| Crystal | Symmetry | Case | Method | Remark | Result | experimental value |
|---|---|---|---|---|---|---|
| Ca2PBr | P-6m2 | - | DFT-LDA | - | min. optical phonon freq. at Γ (imag. as negative) 93.04 cm⁻¹ | - |
| WZ GaAs | - | - | DFT (PBEsol) | - | min. optical phonon freq. at Γ (imag. as negative) 56.70 cm⁻¹ | - |
| Ga2CS | R3m | -1% uniaxial strain along [0001] | PET-OMat-S (machine-learned potential) | - | min. optical phonon freq. at Γ (imag. as negative) 96.66 cm⁻¹ | - |
| AlN | - | on the lattice of GaN | DFT-LDA | - | min. optical phonon freq. at Γ (imag. as negative) 237.1 cm⁻¹; one-third of the trace of the high-frequency dielectric tensor 4.633; directionally averaged long-wavelength refractive index 2.153; birefringence Δn (ne − no) 0.058 | unstrained AlN (P63mc): electronic permittivity 4.6; unstrained AlN (wurtzite, P63mc): refractive index 2.2 (300 K) |
| TiNbN2 | P2/m | - | PET-OMat-S (machine-learned potential) | - | min. optical phonon freq. at Γ (imag. as negative) -85.88 cm⁻¹ | - |
| ordered AlP0.25As0.5Sb0.25 | R3m | +1% uniaxial strain along [0001], other dimensions held | MACE-MPA-0 (machine-learned potential) | - | min. optical phonon freq. at Γ (imag. as negative) 53.64 cm⁻¹ | - |
| alpha-NaAlO2 | R-3m | - | SevenNet-0 (machine-learned potential) | - | min. optical phonon freq. at Γ (imag. as negative) 199.5 cm⁻¹ | - |
| half-Heusler HfNiSi | - | -2.25% biaxial strain in the (001) plane | PW91 | - | min. optical phonon freq. at Γ (imag. as negative) 242.7 cm⁻¹ | - |
| LiAuF6 | R-3 | - | SevenNet-0 (machine-learned potential) | - | min. optical phonon freq. at Γ (imag. as negative) 89.31 cm⁻¹ | - |
| YbMg2SbBi | P3m1 | - | SevenNet-l3i5 (machine-learned potential) | - | min. optical phonon freq. at Γ (imag. as negative) 52.43 cm⁻¹ | - |
| WC-type MoC | - | +1% uniaxial strain along [0001], other dimensions held | DFT (PBE) | - | min. optical phonon freq. at Γ (imag. as negative) 492.1 cm⁻¹ | - |
| BAlAsBi | P3m1 | on the lattice of BAlAsSb | DFT-LDA | - | min. optical phonon freq. at Γ (imag. as negative) 23.37 cm⁻¹ | - |
| Ga5P4As | I-4 | - | GFN1-xTB (tight binding) | - | min. optical phonon freq. at Γ (imag. as negative) 89.53 cm⁻¹ | - |
| CoSe | P63/mmc | at 1.5 GPa | DFT (PBE) | - | min. optical phonon freq. at Γ (imag. as negative) 98.21 cm⁻¹ | - |
| Au3Cd | Pm-3m | at 3 GPa | vdW-DF-C09 | - | min. optical phonon freq. at Γ (imag. as negative) 84.12 cm⁻¹ | - |
| hexagonal Ge2Sb2Te5 | P-3m1 | - | DFT-LDA | - | min. optical phonon freq. at Γ (imag. as negative) -28.75 cm⁻¹ | - |
| ZrRuN2 | R-3m | -1% biaxial strain in the (0001) plane | DFT (PBE) | - | min. optical phonon freq. at Γ (imag. as negative) -33.54 cm⁻¹ | - |
| KSr2AsI2 | P-6m2 | - | PET-MAD-S 1.6 (machine-learned potential) | - | min. optical phonon freq. at Γ (imag. as negative) 43.39 cm⁻¹ | - |
| ordered Mg0.5Hg0.5Se0.5Te0.5 | R3m | - | DFT (PBE) | - | min. optical phonon freq. at Γ (imag. as negative) 32.56 cm⁻¹ | - |
| MnFe2 | P-3m1 | -3% biaxial strain in the (0001) plane | DFT (r2SCAN) | - | min. optical phonon freq. at Γ (imag. as negative) 164.6 cm⁻¹ | - |
| InGaAl2O6 | R3 | - | MACE-MPA-0+D3(BJ) (machine-learned potential) | - | min. optical phonon freq. at Γ (imag. as negative) 154.0 cm⁻¹ | - |
| LaGe2TaO8 | I-4m2 | on the lattice of LaSi2TaO8 | DFT (PBE) | - | min. optical phonon freq. at Γ (imag. as negative) -85.72 cm⁻¹; one-third of the trace of the high-frequency dielectric tensor 4.447; directionally averaged long-wavelength refractive index 2.109; birefringence Δn (ne − no) 0.096 | - |
| SnTiS2Se2 | P3m1 | -1% biaxial strain in the (0001) plane | rVV10 | - | min. optical phonon freq. at Γ (imag. as negative) 25.11 cm⁻¹ | - |
| W2MoSi6 | C222 | -2% biaxial strain in the (010) plane | DFT (PBEsol) | - | min. optical phonon freq. at Γ (imag. as negative) 160.7 cm⁻¹ | - |
| Ni5Se8 | C2/m | - | PET-OMat-S (machine-learned potential) | - | min. optical phonon freq. at Γ (imag. as negative) 84.90 cm⁻¹ | - |
| ZrSiO4 | F-43m | - | rigid-ion Morse (force field) | - | min. optical phonon freq. at Γ (imag. as negative) 75.08 cm⁻¹ | - |
| MgTiO3 | C2/c | - | DFT (PBE) | - | min. optical phonon freq. at Γ (imag. as negative) 75.57 cm⁻¹ | - |
| PbSrTiZrO6 | F-43m | on the lattice of BaSrTiZrO6 | DFT (PBEsol) | - | min. optical phonon freq. at Γ (imag. as negative) -130.3 cm⁻¹; one-third of the trace of the high-frequency dielectric tensor 6.517 | - |
| Al3InN4 | Pm-3m | - | PET-OMat-S (machine-learned potential) | - | min. optical phonon freq. at Γ (imag. as negative) 168.1 cm⁻¹ | - |
| ordered Mg0.4Cd0.2Zn0.4Se | Imm2 | - | MACE-MPA-0 (machine-learned potential) | - | min. optical phonon freq. at Γ (imag. as negative) 38.70 cm⁻¹ | - |
| ordered Mg0.5Zn0.5O | R-3m | - | PBE+D3 | doubtful | min. optical phonon freq. at Γ (imag. as negative) 178.7 cm⁻¹ | - |
| LiScCoH5 | P4/nmm | -1.5% biaxial strain in the (001) plane | PET-OMat-S (machine-learned potential) | - | min. optical phonon freq. at Γ (imag. as negative) 145.8 cm⁻¹ | - |